- gas-phase dissociation InCl2(Me-amd)⁻ → InCl2⁻ + Me-amd, Me-amd: N,N'-dimethylacetamidinato: ωB97M-V//ωB97X-D3(BJ) (remark: not checked against measurements) dissociation energy D_0 1.29 eV
- gas-phase dissociation GaMe(iPr)⁺ → Ga(iPr) + CH3⁺: ωB97M-V//ωB97X-D3(BJ) (remark: not checked against measurements) dissociation energy D_0 5.40 eV
- gas-phase dissociation Cu(OEt)⁺ → Cu + OEt⁺ (rearranged): ωB97M-V//ωB97X-D3(BJ) (remark: not checked against measurements) dissociation energy D_0 0.63 eV
- dissociation of SiF2Cl⁻ into SiF2 and Cl⁻ in the gas phase: ωB97M-V//ωB97X-D3(BJ) (remark: not checked against measurements) dissociation energy D_0 1.65 eV